Calculated properties

With r2SCAN meta-GGA, we obtain for the Y-Mg-Ag compound YMg6Ag6 (#71) a number of 4d electrons per yttrium atom in filled states of 2.4, a centroid of the occupied Y 4d PDOS (EF = 0) of -1.48 eV, a number of 4d electrons per silver atom in filled states of 9.9 and a centroid of the occupied Ag 4d PDOS (EF = 0) of -5.16 eV.